First-principles data

Compound  Symmetry  Method  Result
Pt2PdIn  P2_1/m  r2SCAN  states at the Fermi level per eV per atom of its element (Pt 5d) 0.42; states at the Fermi level per eV per atom of its element (Pd 4d) 0.29; states at the Fermi level per eV per atom of its element (In 5s) 0.085; states at the Fermi level per eV per atom of its element (In 5p) 0.15
BaGaSn3  I4mm  r2SCAN  states at the Fermi level per eV per atom of its element (Ba 5d) 0.29; states at the Fermi level per eV per atom of its element (Ga 4s) 0.083; states at the Fermi level per eV per atom of its element (Ga 4p) 0.17; states at the Fermi level per eV per atom of its element (Sn 5s) 0.061; states at the Fermi level per eV per atom of its element (Sn 5p) 0.34
ScAu2Zn2  I4/mmm  r2SCAN  states at the Fermi level per eV per atom of its element (Sc 3d) 0.69; states at the Fermi level per eV per atom of its element (Au 5d) 0.052; states at the Fermi level per eV per atom of its element (Zn 3d) 0.005
La3RhAu  Cmcm  r2SCAN  states at the Fermi level per eV per atom of its element (La 5d) 0.97; states at the Fermi level per eV per atom of its element (La 4f) 0.11; states at the Fermi level per eV per atom of its element (Rh 4d) 0.16; states at the Fermi level per eV per atom of its element (Au 5d) 0.058
SrCa3Pt  Cm  r2SCAN  states at the Fermi level per eV per atom of its element (Sr 4d) 0.57; states at the Fermi level per eV per atom of its element (Ca 3d) 0.36; states at the Fermi level per eV per atom of its element (Pt 5d) 0.072
Zr3Ni2Zn3  P-62m  r2SCAN  states at the Fermi level per eV per atom of its element (Zr 4d) 1.21; states at the Fermi level per eV per atom of its element (Ni 3d) 0.43; states at the Fermi level per eV per atom of its element (Zn 3d) 0.017
Nb2Ni9Au  P4/mmm  r2SCAN  states at the Fermi level per eV per atom of its element (Nb 4d) 0.20; states at the Fermi level per eV per atom of its element (Ni 3d) 0.23; states at the Fermi level per eV per atom of its element (Au 5d) 0.22
PdPtCu14  Amm2  r2SCAN  states at the Fermi level per eV per atom of its element (Pd 4d) 0.29; states at the Fermi level per eV per atom of its element (Pt 5d) 0.34; states at the Fermi level per eV per atom of its element (Cu 3d) 0.11
Sc7Ir2S2  Imm2  r2SCAN  states at the Fermi level per eV per atom of its element (Sc 3d) 0.63; states at the Fermi level per eV per atom of its element (Ir 5d) 0.15; states at the Fermi level per eV per atom of its element (S 3p) 0.017
YCu3Ga4  P4/mmm  r2SCAN  states at the Fermi level per eV per atom of its element (Y 4d) 0.72; states at the Fermi level per eV per atom of its element (Cu 3d) 0.10; states at the Fermi level per eV per atom of its element (Ga 4s) 0.044; states at the Fermi level per eV per atom of its element (Ga 4p) 0.34
AuGeS  Amm2  r2SCAN  states at the Fermi level per eV per atom of its element (Au 5d) 0.17; states at the Fermi level per eV per atom of its element (Ge 4s) 0.18; states at the Fermi level per eV per atom of its element (Ge 4p) 0.32; states at the Fermi level per eV per atom of its element (S 3p) 0.23
Sr2LaAl9  R-3m  r2SCAN  states at the Fermi level per eV per atom of its element (Sr 4d) 0.34; states at the Fermi level per eV per atom of its element (La 5d) 0.83; states at the Fermi level per eV per atom of its element (La 4f) 0.16; states at the Fermi level per eV per atom of its element (Al 3p) 0.29
La2TiIr3P4  P-4m2  r2SCAN  states at the Fermi level per eV per atom of its element (La 5d) 0.21; states at the Fermi level per eV per atom of its element (La 4f) 0.045; states at the Fermi level per eV per atom of its element (Ti 3d) 0.63; states at the Fermi level per eV per atom of its element (Ir 5d) 0.23; states at the Fermi level per eV per atom of its element (P 3p) 0.11
ordered Ba0.5Ca0.5CuZn  P-3m1  r2SCAN  states at the Fermi level per eV per atom of its element (Ba 5d) 0.87; states at the Fermi level per eV per atom of its element (Ca 3d) 0.46; states at the Fermi level per eV per atom of its element (Cu 3d) 0.056; states at the Fermi level per eV per atom of its element (Zn 3d) 0.005
Nb7B4C4  Immm  r2SCAN  states at the Fermi level per eV per atom of its element (Nb 4d) 0.33; states at the Fermi level per eV per atom of its element (B 2p) 0.055; states at the Fermi level per eV per atom of its element (C 2p) 0.070
Ca2Ru2Zn  Immm  r2SCAN  states at the Fermi level per eV per atom of its element (Ca 3d) 0.17; states at the Fermi level per eV per atom of its element (Ru 4d) 0.47; states at the Fermi level per eV per atom of its element (Zn 3d) 0.016